PET-MAD-S 1.6 (machine-learned potential) predicts that SnRbS2F (P21/m, monoclinic) has a lowest optical phonon at the zone centre (negative if imaginary) of 28.72 cm⁻¹.
HISS predicts that InZrSc2 (P4/mmm, tetragonal) has a lowest optical phonon at the zone centre (negative if imaginary) of 115.4 cm⁻¹.